According to r²SCAN+U+rVV10, NaAg2MnBr6 in R3, no. 146 has a mean Bader atomic volume of sodium of 9.5 Å^3, a mean Bader atomic volume of silver of 18.4 Å^3, a mean Bader atomic volume of manganese of 12.4 Å^3 and a mean Bader atomic volume of bromine of 34.2 Å^3. At the r²SCAN level, Sr2AgIn3Sn4 in P-4m2, no. 115 shows an electronic DOS at the Fermi energy of 0.28 per eV per atom. At the r²SCAN level, SrHfO3 in R-3c, no. 167 shows an average net Bader charge per Sr atom of 1.62 e, an average net Bader charge per Hf atom of 2.69 e and an average net Bader charge per O atom of -1.44 e. At the r²SCAN level, La2NiIr3Al4 in P-4m2 shows an electronic DOS at the Fermi energy of 0.57 per eV per atom. At the HSE06 level, Ag2PbGeF8 in P2/m shows a calculated smallest direct gap of 3.87 eV, a calculated Eg (with SOC) of 3.54 eV and a calculated direct band gap with SOC of 3.61 eV. According to r²SCAN, CrRh2Pt3 in Fddd has a NN Rh–Rh separation of 2.71 Å, a dNN(Cr–Pt) of 2.72 Å and a dNN(Rh–Pt) of 2.72 Å. At the r²SCAN level, Ti2Pd9Ag in P4/mmm, no. 123 shows a spectral position of the reflectivity minimum of 530 nm and a reflectivity at the dip of 62 %. At the r²SCAN+rVV10 level, α-TiNI shows a stiffness coefficient c44 of 12.5 GPa, a stiffness coefficient c55 of 15.1 GPa and a stiffness coefficient c66 of 78.2 GPa. According to r²SCAN, Sc2Ru5B2Sb in P4/mbm, no. 127 has a formation energy from the elements of -0.6 eV/atom. According to r²SCAN, KTl2MgF5 in Immm, no. 71 has an electron effective mass along a of 0.42 m0, a me*[010] of 0.63 m0 and a conduction-band effective mass along c of 3.7 m0. At the r²SCAN level, LaGaAl in P-6m2, no. 187 shows a magnitude of CQ(Ga) of 6.30 MHz, a Ga NQR frequency ν_NQR (highest line) of 3.15 MHz, an electric field gradient (EFG) Vzz at aluminum nuclei of 0.32 ×10²¹ V/m², an EFG asymmetry parameter η at the Al site of 0.00, a magnitude of CQ(Al) of 1.13 MHz and an Al NQR frequency ν_NQR (highest line) of 0.339 MHz. At the r²SCAN level, Mg4InGa in P4/mmm, no. 123 shows a ρ × λ (worst axis) of 17.4 ×10⁻¹⁶ Ω m².